| Compound | Space group | Method | Result |
|---|---|---|---|
| Ba7Ga6C36 | P-62m | r2SCAN | shear elastic modulus 63 GPa; elastic modulus 156 GPa |
| Ni7O8 | Fm-3m | HSE06 | theoretical smallest direct gap 3.00 eV; D_calc 6.29 g/cc; signed distance to the hull of all other phases (positive above) 15 meV per atom |
| NiCoTe4 | P2/m | r2SCAN | largest site-resolved magnetic moment 1.34 μB; magnetisation μ_0M 0.15 T; magnitude of the spin polarisation P at the Fermi energy 19 %; magnetic energy difference ΔE = E_other − E_FM (lowest-energy other order) 15 meV per magnetic atom |
| Ti3Ge2N2 | P63/mmc | r2SCAN | net magnetization 0.00 Bohr magnetons per atom |